Compound & System & Theory & Remark & Bader charge on Sn at the site of attack [e] & Leaving O Bader charge [e] \\
\hline
amorphous SnO2 & reaction Sn-O + H2 → Sn-H + H-O of one molecule with one Sn-O bond, at one 2.03 Å bond picked as typical, with the attacked Sn bonded to 6 O, and the leaving O to 3 Sn at angles of 107° and 127° to the bond, before the molecule comes & r2SCAN+rVV10 & a learned potential made the glass & 2.52 & -1.28 \\